Computed values

Within rev-vdW-DF2, the reaction Hf(CH3O)(MeCp)2(CH3)* → Hf(CH3O)(MeCp)2* + CH3* on Si-terminated HfSi(210) (axes b < c < a) is found to have a Hf-C distance in the transition state (breaking bond) of 2.87 Å, a magnitude of the transition state's imaginary frequency (rigid slab) of 156 cm-1, a net Bader charge on the adsorbate in the transition state of -0.22 e and a zero-point correction to the forward barrier of -0.04 eV.